Simulation summary

* monoclinic HfO2 in P21/c, Ba on Hf's site next to interstitial Li, charge 0, spin 1/2, about C1 symmetry, nucleus: Hf with 7 O at 2.00 to 2.35 Å, 2.13 Å from the atom with the most spin: HSE06 (remark: this charge is never the stable one; the isotropic part lacks core polarization) isotropic component of the ¹⁷⁷Hf hyperfine tensor -13.0 MHz, ¹⁷⁷Hf anisotropic hyperfine parameter b (A∥ = a + 2b) 0.58 MHz